crystal & space group & case & method & remark & ΔE_B(Mo 3d) relative to the perfect crystal [eV] \\
\hline
2H-MoS₂ & P6₃/mmc & fluorine on the sulfur site (F_S), 2H polytype, at the measured lattice, charge +1, atom: Mo with 1 F at 2.21 Å and 5 S at 2.38 to 2.39 Å, 2.2 Å from the defect & HSE06 ΔSCF on r2SCAN geometries & such values missed their lab check, which had only other elements & 0.74 \\